Calculated properties

We ran DFT-LDA on a 2D sheet of ordered InSe<sub>0.5</sub>S<sub>0.5</sub> [R3m] (2 layers) and found that its valence band maximum below the vacuum level is 5.9 eV.

When a 2D sheet of Sn<sub>2</sub>ZrS<sub>3</sub>Se<sub>3</sub> [Cm] (2 layers) is calculated with PBE0@PBE (remark: doubtful), the valence band maximum below the vacuum level is 6.6 eV.